Y-for-Al substitution at the (21-30) 180° domain wall of wurtzite-structure AlN, defect of charge 0, one per 81 Å² of domain wall, -2% biaxial strain at right angles to the polar axis, IDB* advancing by moving its pre-existing kinks (one every 2½ cells)
functional: r²SCAN+rVV10
remark: not checked against measurements
size of its energy difference between the two domains: 0.000 eV

the gas-phase ion-pair formation e⁻ + ZrH2F → ZrH2⁺ + F⁻ + e⁻
functional: ωB97M-V//ωB97X-D3(BJ)
remark: not checked against measurements
thermochemical threshold energy at 0 K: 10.46 eV

polar orthorhombic (Pca21) ZrO2 with Co on 6.25% of the cation sites and compensating vacancies on 3.12% of the O sites, stress-free, one quasi-random Zr30Co2O62 cell, single domain, axis 1 the long one and 3 along the polarization as counted from fluorite
functional: PBEsol
remark: not checked against measurements
piezoelectric constant d33: -1.7 pm/V
piezoelectric constant d31: -2.5 pm/V
piezoelectric constant d32: -3.7 pm/V
piezoelectric constant d15: -3.2 pm/V
piezoelectric constant d24: 9.5 pm/V
piezoelectric constant d33,f of a clamped film (along c): -3.72 pm/V

third transition state in the aqueous cleavage of the Si-N bond of Si(OH)3-NH2 (a cluster model of silicon nitride) by NH2OH (by its O), 3 further explicit waters, etchant at 1 mol/L, associative path; at this point: Si-N breaks
functional: B3LYP-D4/C-PCM
Si-N distance (bond to the leaving group): 2.604 Å
magnitude of the imaginary frequency: 77 cm-1

Zr-doped In2O3 (Ia-3, 9.5×10²⁰ cm⁻³, 3.12% of In sites substituted), periodic supercell, dopant charge state q = 0, site next to 6 O, undoped r2SCAN cell parameters, site point group 2, SOC not included
functional: HSE06 on r²SCAN geometries
remark: not checked against measurements; another form is close in energy, and other methods may prefer it
Fermi level above the conduction band edge (undoped host with as many electrons in rigid bands): 1.201 eV
density of states at the Fermi level (undoped host with as many electrons in rigid bands): 1.5e+21 per eV per cm³

amorphous In-Ga-Zn-O (In:Ga:Zn = 4:2:3), O atom (bonded to 1 Ga and 3 Zn; to 1 Ga and 2 Zn without the defect; 3.17 Å from the defect) at an O vacancy (charge 0; the missing O was bonded to 1 In, 1 Ga and 1 Zn; nearest metals Ga at 1.6 Å, Zn at 1.7 Å, In at 2.3 Å, In at 3.0 Å and Zn at 3.1 Å)
functional: HSE06 on r²SCAN geometries
remark: such values missed their lab check; a learned potential made the glass; the sign means little, as η is near 1
quadrupole coupling C_Q of ¹⁷O: 3.23 MHz

α-quartz germanium oxide (space group P3121, trigonal), lanthanum dopant on a germanium site
functional: r2SCAN
remark: this charge state isn't settled
distance from the La atom to its nearest neighbour, O (charge +3): 2.20 Å
displacement of the La atom from the lattice site (charge +3): 2.08 Å
distance from the La atom to its nearest neighbour, O (charge +1): 2.21 Å
displacement of the La atom from the lattice site (charge +1): 1.45 Å
distance from the La atom to its nearest neighbour, O (charge 0): 2.22 Å
displacement of the La atom from the lattice site (charge 0): 0.58 Å

polar o-phase (Pca21) HfO2 (111) film with 8 layers of metal ions and vacuum on both sides, c as the polar axis, uptake of 4 H2O per surface in a 45 Å² cell
functional: one-shot HSE06 on r²SCAN+rVV10 orbitals and geometries
remark: not checked against measurements; some molecules are loosely bound and turn easily; sensitive to the arrangement of H; the k-mesh can miss a band edge
ionisation energy (polarization's positive face): 3.64 eV
ionisation energy (polarization's negative face): 6.83 eV
electron affinity (polarization's positive face): 0.86 eV
electron affinity (polarization's negative face): 4.04 eV
calculated band gap (counting any surface states): 2.79 eV

gaseous Mo(CNMe), name: (methyl isocyanide)molybdenum
functional: CCSD(T)//ωB97X-D3(BJ)
remark: a ground state's spin is unsure
vertical ionization energy: 6.41 eV

gaseous SiH2Et, name: ethyldihydridosilicon
functional: ωB97M-V//ωB97X-D3(BJ)
remark: not checked against measurements
vertical ionization energy: 7.92 eV
adiabatic ionization energy: 6.93 eV
vertical electron affinity: 0.71 eV
anion vertical detachment energy: 1.72 eV

Rh(PF3)4 adsorbate on the Al/Rh-terminated RhAl(110) facet
functional: rev-vdW-DF2
remark: this method missed its lab check
formation energy (against Rh(s), HF(g), PH3(g) and H2(g)): -9.00 eV

freestanding (112)-oriented tetragonal Hf0.5Zr0.5O2 (P42/nmc) thin film with a thickness of 8 cation layers, indexing cell: 3.6 × 3.6 × 5.2 Å, cation order: alternating Hf/Zr planes, H2O coverage: 5 per 37 Å² cell on each face
functional: one-shot HSE06 on r²SCAN+rVV10 orbitals and geometries
remark: the same calculation in r2SCAN+rVV10 missed its lab check; the film left that phase as it relaxed, and what it became depends on the search; rough, as the bare film leaves this phase
energy change from the bare film (per H2O taken up, negative if favorable): -1.045 eV

a single Cu adatom on one layer of pseudomorphic Re on Ru(0001)
functional: r²SCAN+rVV10
remark: the added element's arrangement is assumed
distance to the nearest Re atom (at the easiest hop's saddle): 2.47 Å
height above the clean surface's outermost atom (at the easiest hop's saddle): 2.04 Å
Bader charge (at the easiest hop's saddle): 0.05 e
magnitude of its Hirshfeld spin moment (at the easiest hop's saddle): 0.00 μB

HfO2 with the monoclinic P21/c structure, Ba acceptors on 3.12% of the cation sublattice, O-site vacancies (1.56%) providing charge compensation, polar-phase (111) in-plane lattice, ε∥ = -2%, this phase in its lowest-energy epitaxial orientation, single quasirandom Hf31BaO63 supercell
functional: r2SCAN
remark: not checked against measurements; the monoclinic phase is strongly distorted
shortest edge of the pseudocubic cell: 5.063 Å
middle edge of the pseudocubic cell: 5.150 Å
longest edge of the pseudocubic cell: 5.373 Å

intermediate in the aqueous oxidation of the Si-Si bond of SiF3-Si(SiH3)3 (a cluster model of silicon) by peracetic acid, 3 further explicit waters, etchant at 1 mol/L, multistep oxidation; at this point: adduct
functional: B3LYP-D4/C-PCM
Si-Si distance (bond to the leaving group): 2.363 Å
Si-O distance (new bond): 1.777 Å
angle between the new bond and the bond to the leaving group: 84 degrees

bare Co(0001) surface, ordered monolayer of the carboxylic acid C3H6O2 (R-COOH → RCOO* + ½ H2, R = ethyl), Γ = 4.76 molecules nm⁻², 1/cell
functional: r²SCAN+rVV10 on rev-vdW-DF2 geometries
remark: not checked against measurements; uncertain by about 0.2 μB
change in the ferromagnetic slab's spin moment on coating: 0.2 μB per molecule